Calculated properties

[HSE06 + SOC] AgSc(CO3)2 in No. 15, electron transport: thermoelectric power (TEP) at 900 K with doping of 1e+18 per cubic centimetre = -745 μV K⁻¹, thermoelectric power (TEP) at 900 K with doping of 1e+19 per cubic centimetre = -547 μV K⁻¹, thermoelectric power (TEP) at 900 K with doping of 1e+20 per cubic centimetre = -353 μV K⁻¹, thermoelectric power (TEP) at 900 K with doping of 1e+21 per cubic centimetre = -174 μV K⁻¹
[HSE06 + SOC] half-Heusler ScPtSb in No. 216, hole-type charge carriers: thermoelectric power (TEP) at 900 K with doping of 1e+18 per cubic centimetre = 325 μV K⁻¹, thermoelectric power (TEP) at 900 K with doping of 1e+19 per cubic centimetre = 360 μV K⁻¹, thermoelectric power (TEP) at 900 K with doping of 1e+20 per cubic centimetre = 185 μV K⁻¹, thermoelectric power (TEP) at 900 K with doping of 1e+21 per cubic centimetre = 69 μV K⁻¹
[r2SCAN + SOC] molybdenum(VI) oxide in No. 7, electron transport: thermoelectric power (TEP) at 900 K with doping of 1e+18 per cubic centimetre = -810 μV K⁻¹, thermoelectric power (TEP) at 900 K with doping of 1e+19 per cubic centimetre = -612 μV K⁻¹, thermoelectric power (TEP) at 900 K with doping of 1e+20 per cubic centimetre = -414 μV K⁻¹, thermoelectric power (TEP) at 900 K with doping of 1e+21 per cubic centimetre = -219 μV K⁻¹
[r2SCAN + SOC] PtGeSe in Pca21, electrons (remark: The undoped crystal's own electrons and holes change the coefficient by 10 μV/K or more up to 10¹⁸ per cm³ at 600 K and up to 10¹⁹ at 900 K, and the second set's often at heavier doping and lower temperature too. Those values hang on the gap, and on giving electrons and holes the same relaxation time. r2SCAN usually makes a gap too narrow. HSE06 gives these bands a gap of 0.86 eV): thermoelectric power (TEP) at 900 K with doping of 1e+18 per cubic centimetre = -200 μV K⁻¹, thermoelectric power (TEP) at 900 K with doping of 1e+19 per cubic centimetre = -349 μV K⁻¹, thermoelectric power (TEP) at 900 K with doping of 1e+20 per cubic centimetre = -204 μV K⁻¹, thermoelectric power (TEP) at 900 K with doping of 1e+21 per cubic centimetre = -96 μV K⁻¹
[r2SCAN + SOC] SrZn2WN4 in I-42m, holes: thermoelectric power (TEP) at 900 K with doping of 1e+18 per cubic centimetre = 826 μV K⁻¹, thermoelectric power (TEP) at 900 K with doping of 1e+19 per cubic centimetre = 628 μV K⁻¹, thermoelectric power (TEP) at 900 K with doping of 1e+20 per cubic centimetre = 431 μV K⁻¹, thermoelectric power (TEP) at 900 K with doping of 1e+21 per cubic centimetre = 245 μV K⁻¹
[r2SCAN + SOC] Ba5PtSe4 in No. 139, electron transport: thermoelectric power (TEP) at 900 K with doping of 1e+18 per cubic centimetre = -566 μV K⁻¹, thermoelectric power (TEP) at 900 K with doping of 1e+19 per cubic centimetre = -368 μV K⁻¹, thermoelectric power (TEP) at 900 K with doping of 1e+20 per cubic centimetre = -172 μV K⁻¹
[r2SCAN + SOC] BaMgP2O7 in P21/c, electrons: thermoelectric power (TEP) at 900 K with doping of 1e+18 per cubic centimetre = -554 μV K⁻¹, thermoelectric power (TEP) at 900 K with doping of 1e+19 per cubic centimetre = -356 μV K⁻¹, thermoelectric power (TEP) at 900 K with doping of 1e+20 per cubic centimetre = -171 μV K⁻¹
[HSE06 + SOC] ScGaS3 in Pnma, electrons: thermoelectric power (TEP) at 900 K with doping of 1e+18 per cubic centimetre = -760 μV K⁻¹, thermoelectric power (TEP) at 900 K with doping of 1e+19 per cubic centimetre = -562 μV K⁻¹, thermoelectric power (TEP) at 900 K with doping of 1e+20 per cubic centimetre = -364 μV K⁻¹, thermoelectric power (TEP) at 900 K with doping of 1e+21 per cubic centimetre = -168 μV K⁻¹